1. ClNaO₂ (C2/c): r2SCAN meta-GGA average partial charge on sodium by Bader partitioning 0.89 e, average partial charge on chlorine by Bader partitioning 0.96 e, average partial charge on oxygen by Bader partitioning -0.92 e